Ta2Nb3Te4 in Cm by PBEsol -> mean distance from Nb to its 7 nearest neighbours 2.862 Å, mean distance from Ta to its 7 nearest neighbours 2.831 Å
Nb2PdS6 in C2/m by r2SCAN+D3(BJ) -> mean distance from Nb to its 7 nearest neighbours 2.505 Å